At the DFT (r2SCAN) level, a thin film exposing the (110) face of Cr3Pd2 (~8 Å thick, outermost Cr replaced by Ta) (remark: doubtful) shows a work function of 4.41 eV. At the vdW-DF2 level, a (10-10) slab of Zr3IrNi2Zn3 (P-62m, no. 189) (18.3 Å thick film) shows a work function of 4.14 eV. According to DFT (LDA), a (010) slab of Ru3NiAl6 (Amm2, no. 38) (6.5 Å thick film) has a work function of 4.71 eV. At the HSE12s level, a (100) slab of SrZn2AlSi (I4mm, no. 107) (8.5 Å thick film) shows a work function of 3.55 eV. According to hybrid DFT (HSE06), a thin film exposing the (100) face of Ta7Mo (film thickness ~9 Å, {110}-oriented with respect to the parent cubic axes) has a work function of 4.90 eV. At the DFT (r2SCAN) level, a thin film exposing the (101) face of Ti3Mo2Zn (film thickness ~9 Å, {310}-oriented with respect to the parent cubic axes) shows a work function of 3.36 eV. According to DFT (LDA), a (11-20) slab of RuCo2Ag (P3m1, no. 156) (7.9 Å thick film) has a work function of 4.38 eV. According to DFT (r2SCAN), the (110) surface of TiNb2CN2 (I4/mmm) (6.5 Å film) has a work function of 2.95 eV.